Simulation summary

DFT-PBEsol gives Co4PtAl3 (P4mm, #99) a volume of 12.3 Å³/atom. DFT-PBEsol gives NbCo8 (I4/mmm, #139) a volume of 11.0 Å³/atom. PET-OMat-S (machine-learned potential) gives WNi7 (I4/mmm, #139) a volume of 11.4 Å³/atom. Tersoff (force field) predicts that Si7C (Pm, #6) (at a pressure of 7.5 GPa) has a volume of 16.0 Å³/atom. optB86b-vdW gives NbRu5PtAl5 (I-4m2, #119) a volume of 13.9 Å³/atom. PET-OMat-S (machine-learned potential) gives Zr2Ti2Zn (Cmmm) a volume of 19.2 Å³/atom. DFT-r2SCAN predicts that Mo3RuIrPt (Amm2, #38) has a volume of 14.9 Å³/atom. rev-vdW-DF2 gives Bi3InTe6 (R3m, #160) a volume of 33.8 Å³/atom.